First-principles data

| Crystal | Case | Method | Remark | Result |
|---|---|---|---|---|
| amorphous InGaZnO4 of low density (5.24 g/cm³) | O atom (bonded to 1 In and 2 Zn; to 1 In and 3 Zn without the defect; 3.31 Å from the defect) at an O vacancy (charge +2; the missing O was bonded to 2 In and 2 Zn; nearest metals Zn at 2.3 Å, In at 2.5 Å, Zn at 3.1 Å, Ga at 3.3 Å and In at 3.3 Å) | LAK on r²SCAN geometries | such values missed their lab check; a learned potential made the glass | quadrupole coupling C_Q of ¹⁷O 4.22 MHz |
| amorphous SiO<sub>2</sub> with 4.1 OH/nm² | reaction [C2H5O]* + MoF6 → F* + [C2H5O]MoF5 at a full inhibitor layer of ethanol (bound by EtOH + OH* → C2H5O* + H2O; 3.4 per nm²), supercell area of 1.45 nm² | r²SCAN+rVV10 | one patch of a glass that a learned potential made; the slab has a lower form | reacting Mo-O distance at the transition state 1.95 Å; reacting F-Si distance at the transition state 1.70 Å; reacting Mo-F distance at the transition state 2.22 Å; reacting O-Si distance at the transition state 2.25 Å |